Crystal, Space group, Method, Largest atomic moment [μB], Magnetisation [T], Size of the spin polarisation at Fermi level [%], Lead of parallel spins over the best other order [meV per magnetic atom]
MoBa2O4, I4/mmm, r2SCAN meta-GGA, 0.91, 0.00, 0.00, -59
InW8V, P4/nmm, r2SCAN meta-GGA, 1.41, 0.00, 0.00, -7
Th5Mn2Ni2N9, I4/mmm, r2SCAN+rVV10, 2.40, 0.00, 0.00, -123